Simulation summary

According to r2SCAN+rVV10, the sodium calcium bromide Na2Ca3Br8 (space group C2/m) has a volume per atom of 31.3 Å³ per atom.

According to r2SCAN, intermetallic NbNi2Pt8 (space group C2/m) has a volume per atom of 14.8 Å³ per atom.